DFT results

[RPBE//rev-vdW-DF2] cyclo[C(C(C)(CH2))CCHC(CH2)CHCH]/Ru(10-15) adsorption system (remark: the same calculation in rev-vdW-DF2 missed its lab check): formation energy (against CH4(g) and H2(g)) = 11.60 eV